Compound & Case & Functional & Ir-O bond distance to the departing ligand in the reactant complex [angstrom] & Total Wiberg-Mayer bond order to the leaving ligand & q$_{Bader}$(LG), reactant (LG = leaving group) [e] & Vertical bond dissociation energy, electronic energy only [kJ/mol] \\
\hline
gas-phase reaction Ir(thd)(CO)2 → Ir(CO)2 + thd & thd: 2,2,6,6-tetramethyl-3,5-heptanedionato & PBE0-D3(BJ) & 2.017 & 0.68 & -0.58 & 596 \\